First-principles data

Within DFT (r2SCAN), Nb₂W₃C₂N₃ in P6̄m2, #187 ((0001) plane strained biaxially by -2%) is found to have an average DOS within approximately ±0.2 eV of the Fermi level of 0.257 states/eV per atom and an avg. in-plane stress (+ = tension) of -16.79 GPa.

Within DFT (r2SCAN), Ta4Ru2N3 in C2/m (+1.5% biaxial strain in the (001) plane) is found to have an average DOS within approximately ±0.2 eV of the Fermi level of 0.533 states/eV per atom, a total energy per atom referenced to zero strain of 6.784 meV atom⁻¹ and an avg. in-plane stress (+ = tension) of 5.988 GPa.

NbAl₂ in I4/mmm, #139 (using the MoAl₂ cell parameters) was studied in DFT (PBEsol), where its average DOS within approximately ±0.2 eV of the Fermi level equals 1.070 states/eV per atom and its mean carrier speed at the Fermi energy equals 3.224 10⁵ m/s.

Within RPBE, ε-TaN in P6̄2m, #189 (-0.8% strain applied along the [0001] axis) is found to have an average DOS within approximately ±0.2 eV of the Fermi level of 0.092 states/eV per atom.